DFT results

According to LDA, Ti2GaO (space group R3m) has a density of states within about 0.2 eV of the Fermi level of 0.760 states/eV per atom and a mean Fermi velocity of 1.802 10⁵ m/s.
According to OFR2, Sc2Si (space group Cmcm) has a density of states within about 0.2 eV of the Fermi level of 0.558 states/eV per atom.
At the HSE06 level, InGa2Al (space group R-3m) shows a density of states within about 0.2 eV of the Fermi level of 0.367 states/eV per atom and a mean Fermi velocity of 12.17 10⁵ m/s.
At the PBEsol level, Ta2Ru (space group P4/mmm) shows a density of states within about 0.2 eV of the Fermi level of 0.830 states/eV per atom, a Drude plasma energy (mean over directions) of 3.978 eV, a Drude plasma energy (in the basal plane) of 4.356 eV, a Drude plasma energy (along c) of 3.087 eV, a resistivity times mean free path, ρλ (mean over directions) of 12.66 10⁻¹⁶ Ω m² and a resistivity times mean free path, ρλ (in the basal plane) of 10.51 10⁻¹⁶ Ω m².